Calculated properties

## atomic F adsorbed on stepped Rh(211), 1.4 F atoms/nm², most stable site
r²SCAN+rVV10 on rescaled rev-vdW-DF2 geometries results
remark: the same calculation in rev-vdW-DF2 missed its lab check on pure metals; the slab may have a lower magnetic state
adsorption energy of F from gaseous HF with release of ½ H2(g), negative for exothermic adsorption: -0.70 eV

## adsorbate-free Pd (111) facet, Cl atom (in Cl3Ti; bonded to Ti, and to Pd of the surface; one of 3 alike) of the adsorbed product of the step TiCl4 → TiCl3* + Cl*, coverage 0.95 per nm²
RPBE ΔSCF on r²SCAN+rVV10 geometries results
remark: not checked against measurements; the product may have lower forms
ΔBE(Cl 2p3/2) vs. Cl bonded to Ti in TiCl4(g) (adsorbate-free surface work function Φ added): -2.67 eV

## aqueous conversion of [Ce(C3H6NO2)(H2O)6]²⁺ (square antiprismatic, doublet, ligand bound by 2 carboxyl O) to [Ce(C3H6NO2)(H2O)7]²⁺ (tricapped trigonal prismatic, doublet, ligand bound by 2 carboxyl O), balanced by liquid water; ligand, in any protonation state: β-alaninate
ωB97M-V/SMD//B3LYP-D4 with 12 explicit outer waters and a learned potential's vibrations results
remark: not checked against measurements; unsure by about 10 kJ/mol
standard Gibbs energy difference (products − reactants) at 25 °C: 21.0 kJ mol⁻¹

## 4H-SiC, P–Mg complex (P_C–Mg_Si), 4H polytype, charge +2, spin 3/2, on the quasi-cubic site of C and the quasi-cubic site of Si, about C3v symmetry, nucleus: C with 3 Si at 1.85 to 1.89 Å and 1 Mg at 2.09 Å, with the most spin, mean of 3 alike
HSE06 hybrid DFT results
A_iso(¹³C): 16.9 MHz
anisotropic ¹³C HFC A_aniso (A∥ = A_iso + 2A_aniso): 17.3 MHz
N↑ − N↓ in the atom's Voronoi cell: 0.556 electrons
Ns↑ − Ns↓ in the atom's PAW sphere: 0.017 electrons
p contribution to the site's PAW-sphere spin magnetisation: 0.301 electrons

## gallium zinc oxide (amorphous, 1 Ga per 2 Zn), Ga atom (bonded to 5 O; to 4 O without the defect; 3.71 Å from the defect) at an O vacancy with one H 2.1 Å away (charge +1; as H on metal; the missing O was bonded to 3 Ga; the metals nearest to the vacant site are Ga at 1.9 Å, Ga at 2.2 Å, Ga at 2.4 Å, Zn at 2.6 Å and Zn at 2.7 Å)
HSE06 on r²SCAN geometries results
remark: such values missed their lab check; a learned potential made the glass
gallium-71 quadrupolar coupling C_Q: -22.7 MHz

## indium zinc oxide (amorphous, 1 In per 5 Zn), O atom (of those within 4 Å) whose 1s level changes most at an O vacancy holding one H (charge -1; with two electrons trapped on metals)
LAK on r²SCAN geometries results
remark: such values missed their lab check; a learned potential made the glass; most sites may ionize in a larger cell; some sites include a lasting rearrangement of the glass; most sites are probably less stable than at charge +1
¹⁷O NQCC magnitude abs(C_Q), averaged over the 6 sites where it is bonded to 4 Zn: 2.59 MHz

## formation of Ni(NH2)2Cl2 from NiCl2 and N2H4 by gas-phase oxidative addition
ωB97M-V//ωB97X-D3(BJ) results
remark: this method missed its lab check on activation energies; spin-contaminated
enthalpy of the transition state at 298 K relative to the separated reactants for step 2 of 2 on the triplet pathway: 92.1 kJ mol⁻¹

## zinc-blende GaAs (F-43m), Be on Ga's site next to O on As's site, charge 0, atom: As with 1 Be at 2.21 Å and 3 Ga at 2.45 to 2.46 Å, 2.2 Å from the defect
HSE06 ΔSCF on r²SCAN geometries results
remark: such values missed their lab check; one k-point can split like atoms by about 0.3 eV
ΔEB(As 3d) relative to the perfect crystal: -0.17 eV

## HNEtMe adsorbed on Si(111), with one H on each top Si atom, coverage 0.87 per nm², intact
r²SCAN+rVV10 results
minimum nonbonded N(ads)···H(surf) distance: 2.63 Å
largest Δr(C–H) upon adsorption: 0.012 Å

## diffusion of the interstitial H in bulk rock-salt TiN
r2SCAN meta-GGA results
remark: not checked against measurements
E_mig: 0.44 eV

## α-cristobalite SiO2(101) with a single-silanol density of 4.9 nm⁻², band of the bend of OH bonded to Si (mixed with the Si-O stretch of OH bonded to Si; motion of the slab's own bonds; 2 modes per cell) at the reacting site before the step O-H* + SiMe3(NEt2) → O-SiMe2(NEt2)* + CH4, 1.6 nm² cell
r²SCAN+rVV10 results
remark: such values missed their lab check in r2SCAN+rVV10
intensity-weighted band centre (harmonic): 982 cm^-1

## HCOO on the (110) surface of molybdenum precovered with 2.9 (CH3)3CN species per nm², 1.75 nm² cell
optB88-vdW//rev-vdW-DF2 results
remark: the same calculation in rev-vdW-DF2 missed its lab check on clean surfaces
ΔEf (vs. H2O(g), CH4(g), H2(g)): -0.12 eV

## a-In-W-O (In:W = 5:1) containing an H_i defect, 165-atom sample no. 3
r2SCAN meta-GGA results
remark: a learned potential made the glass; not checked against measurements; the RPA puts such levels lower in energy
charge transition level ε(+1/-1) below the CBM using the lowest-energy site of each charge state (-1 state restricted to the hydride): -0.73 eV
energy of the conduction band minimum relative to the (+1/-1) transition level, between each charge state's most favourable site: -0.25 eV

## wurtzite GaN, Be–Mn complex (Be_i–Mn_Ga), charge +1, Cs symmetry, local vibrational mode: the 5th highest of 7, in a phonon gap
r2SCAN meta-GGA results
kinetic energy distribution (KED) fraction for the Be atom in the defect: 0.50
fractional contribution to the kinetic energy of the mode from one nitrogen atom located 1.73 Å from the defect beryllium: 0.17
mode kinetic energy fraction on N at 1.66 Å from the defect Be atom (higher value of 2 such neighbors): 0.07
kinetic energy distribution (KED) fraction for the more weakly contributing of 2 N atoms located 1.66 Å from the defect Be: 0.05
fraction of the mode's kinetic energy on a Ga atom 2.27 Å from the defect's Be atom: 0.04
fraction of the mode's kinetic energy on a Ga atom 2.26 Å from the defect's Be atom: 0.04

## m-ZrO2, N at the O position, on the O site with 3 Zr neighbours at a mean 2.09 Å, net spin 1 μB at charge +4 and 0 μB at charge +3, in a metastable form at charge +4
DD-r²SCAN results
remark: it has rearranged away from the named sites; one charge is never the lowest (negative U); the spin is unsure
ΔQ in the one-dimensional configuration coordinate diagram (+4/+3): 2.19 amu^½ Å
largest shift in atomic position between the relaxed +4 and +3 charge states: 0.16 Å

## inward diffusion of S on ferromagnetic Ni (100), 1.8 S atoms/nm², from its most stable site on the surface to that 2.15 to 4.3 Å deep
rev-vdW-DF2 results
remark: not checked against measurements; rough, as the saddle is mainly a motion of other atoms; the saddle leads to a state with a displaced host atom
zero-point vibrational energy (ZPVE) correction to the barrier height: -0.01 eV
attempt frequency at 300 °C: 4e+12 s⁻¹

## aqueous cleavage of the Si-O bond of Si(OH)2-O in the ring Si(OH)2O(SiH2O)4 (a cluster model of SiO2) by HF with HCl, 3 further explicit waters, etchant at 1 mol/L, its parts already together, associative path
ωB97M-V/SMD//B3LYP-D4 results
remark: this method missed its lab check
relative electronic energy of the pre-reactive complex (separated reactants set to zero): -53.6 kJ mol⁻¹
electronic energy of TS1 (Si–F bond formation and H transfer) relative to the separated reactants: -20.8 kJ mol⁻¹
relative electronic energy of the first intermediate (adduct, separated reactants = 0): -40.7 kJ mol⁻¹
ΔE(TS2, H transfer) relative to separated reactants: -35.9 kJ mol⁻¹
relative electronic energy of the second intermediate (adduct, separated reactants set to zero): -41.7 kJ mol⁻¹
electronic energy of the third saddle point (Si-O breaking) relative to the separated-reactant limit: -36.6 kJ mol⁻¹

## first intermediate in the aqueous cleavage of the Si-N bond of Si(OSiH3)(NH2)2-NHSiH3 (a cluster model of silicon oxynitride) by H2F3⁻, 3 further explicit waters, etchant at 1 mol/L, associative path; at this point: adduct
ωB97M-V/SMD//B3LYP-D4 results
Wiberg bond order between the central Si and the leaving N: 0.76
charge of the central Si in Knizia's intrinsic atomic orbital scheme: 1.80 e
net atomic charge of the leaving N from IAO population analysis: -1.18 e
Wiberg bond order of the new Si–F bond: 0.46

## F dopant at the fcc-Cu Σ27[1-10](115) STGB, one solute atom per 1.00 nm²
r2SCAN meta-GGA results
remark: this method missed its lab check
min E_seg vs. substitutional solute in bulk Cu (E_seg < 0: segregation favored): -0.38 eV

## indium zinc oxide (amorphous, 5 In per 1 Zn), In atom (neighbours O at 2.03, 2.12 and 2.19 Å; H at 1.78 Å; nearest metal Zn at 3.30 Å; 1.78 Å from the defect) at an O vacancy holding one H (charge +1; as H on metal; the missing O was bonded to 4 In; nearest metals In at 2.0 Å, In at 2.4 Å, In at 2.5 Å, In at 2.7 Å and Zn at 3.1 Å)
HSE06 on r²SCAN geometries results
remark: such values missed their lab check, which had only other elements; a learned potential made the glass
¹¹⁵In nuclear quadrupole coupling constant (C_Q): -384 MHz
EFG tensor asymmetry: 0.33

## reaction chd* → cyclo[CH2CHCHCHCHCH]* + H* on Ru(0001) precovered with 2.9 PF3 per nm², 1.02 nm² cell, chd: 1,3-cyclohexadiene
harmonic transition-state theory on rev-vdW-DF2 results
remark: this method missed its lab check on clean surfaces' barriers; may be too fast, as any rise to the separated fragments isn't counted
base-10 logarithm of the forward reaction rate constant in s⁻¹ at 200 °C: 13.0
base-10 logarithm of the forward reaction rate constant in s⁻¹ at 300 °C: 13.1
base-10 logarithm of the forward reaction rate constant in s⁻¹ at 400 °C: 13.1

## Ge–Si bond oxidation by peracetic acid in water (GeH(SiH3)2–SiH3 cluster model of SiGe), 3 further explicit waters, etchant at 1 mol/L, one-step oxidation
LC-ωPBE-D3(BJ)/SMD//B3LYP-D4 results
remark: this method missed its lab check; the change with temperature is unreliable; ωB97M-V's barriers for Ge and SiGe are far above those from measured etch rates
log10 of the reaction rate per bond in 1/s from the Eyring equation at 80 °C with 1 M etchant: -6.8

## SiH2(CH3)(N(CH3)2)(g) + AlH3(g) → SiH3N(CH3)2(g) + AlH2(CH3)(g)
transition-state theory with Eckart tunneling on CCSD(T)//ωB97X-D3(BJ) results
remark: not checked against measurements
log₁₀ of the rate coefficient in cm³ molecule⁻¹ s⁻¹ at 100 °C in the high-pressure limit: -22.9
log₁₀ of the rate coefficient in cm³ molecule⁻¹ s⁻¹ at 200 °C in the high-pressure limit: -21.1
log₁₀ of the rate coefficient in cm³ molecule⁻¹ s⁻¹ at 300 °C in the high-pressure limit: -19.8
log₁₀ of the rate coefficient in cm³ molecule⁻¹ s⁻¹ at 400 °C in the high-pressure limit: -19.0

## gas-phase protolytic ligand exchange between ZrCl4 and (CH3)2NNH2 forming Zr(CH3N(CH3)NH)Cl3 and HCl
ωB97X-D3(BJ) results
r(Zr–Cl) of the reacting bond in the first reactant: 2.31 Å
Mayer bond order of the first reactant's reacting zirconium–chlorine bond: 1.12
Hirshfeld charge of Zr in the first reactant: 0.63 e
R_H–N (reacting bond in reactant 2): 1.01 Å
Mayer bond order of the second reactant's reacting hydrogen–nitrogen bond: 0.99

## loss of one H atom from adsorbed CH3CH(CH3)CH(CH3)CH3 to the Al/Ru-terminated RuAl(110) surface, leaving CH3CH(CH3)C(CH3)CH3* and H*
r²SCAN+rVV10//rev-vdW-DF2 results
remark: the same calculation in rev-vdW-DF2 missed its lab check; the slab's lower magnetic state isn't used
activation energy from the adsorbed reactant: 0.96 eV
ETS − E(gas-phase reactant): 0.08 eV

## surface obtained by adding 2.2 F atoms per nm² to bare Al(110), recoil ejection of F from the surface, kick along the outward normal to the F atom, which has 1 F-Al bond to the surface and is outermost, 0.90 nm² cell at 0 K
RPBE on r²SCAN geometries results
remark: the same calculation in r2SCAN missed its lab check on differences between elements' cohesive energies
energy cost of removing a neutral fluorine atom with all atomic positions fixed: 5.21 eV

## indium gallium oxide (amorphous, 2 In per 1 Ga), O atom (neighbours Ga at 1.91 Å (which has 4 O), In at 2.15 Å (4 O), In at 2.23 Å (6 O), In at 2.30 Å (5 O); 2.61 Å from the defect) at an O vacancy with one H 2.6 Å away (charge -1; as H on metal; the missing O was bonded to 3 In and 1 Ga; the metals nearest to the vacant site are In at 1.7 Å, Ga at 2.2 Å, In at 2.2 Å, Ga at 2.5 Å and Ga at 3.5 Å)
r2SCAN meta-GGA results
remark: such values missed their lab check; a learned potential made the glass; metals trap two of the electrons, and in HSE06 such forms are almost never as stable as charge +1; the sign means little, as η is near 1
¹⁷O C_Q: 1.75 MHz
EFG tensor asymmetry: 0.98

## breakdown of Al(CH3)2F already adsorbed on platinum (111) into Al(CH3)F* and CH3*
optB88-vdW//rev-vdW-DF2 results
remark: the same calculation in rev-vdW-DF2 missed its lab check; further bonds break past the saddle
ETS − E(gas-phase reactant): -2.25 eV

## 2H-AlN, Ga–Ga complex (Ga_Al–Ga_Al), charge 0, atom: N with 2 Al at 1.87 Å and 2 Ga at 1.94 to 1.95 Å, 1.9 Å from the defect
r²SCAN ΔSCF results
remark: such values missed their lab check
ΔEB(N 1s) relative to the perfect crystal: 0.10 eV
initial-state contribution to the N 1s core-level shift relative to the perfect crystal: 0.37 eV
screening contribution to the N 1s binding-energy shift with respect to the pristine crystal: -0.27 eV

## amorphous In-Zn oxide (In:Zn = 1:3), O atom (bonded to 1 In and 2 Zn; 1.86 Å from the defect) at an O vacancy holding two H (charge +2; as one H on metal and a hydroxyl; the missing O was bonded to 4 Zn; nearest metals Zn at 1.9 Å, Zn at 1.9 Å, Zn at 2.1 Å, Zn at 3.2 Å and Zn at 3.4 Å)
LAK on r²SCAN geometries results
remark: such values missed their lab check; a learned potential made the glass
¹⁷O C_Q: 3.96 MHz

## ZB InP, Cl at the P position, neutral, Cl relaxed off the site, like an interstitial beside a vacancy
r2SCAN meta-GGA results
remark: rough, as an atom is too loosely held to be harmonic
on-site spring constant k_min of chlorine in the most compliant direction: 0.5 eV/Å²
on-site force constant of Cl along the intermediate principal axis: 3.0 eV/Å²
on-site IFC of Cl (stiffest axis): 7.0 eV/Å²

## interstitial N2 in amorphous InGaZnO_x (In:Ga:Zn = 5:1:6), at a site beside a void where it rests at charge 0 as an N2 molecule, with N bonded to no metal, and N bonded to no metal, Fermi level at the conduction band minimum, against N2 gas
HSE06 hybrid DFT results
remark: a learned potential made the glass; not checked against measurements; without dispersion; one site in one model; includes a lasting rearrangement of the glass
energy of formation for charge state 0: 1.33 eV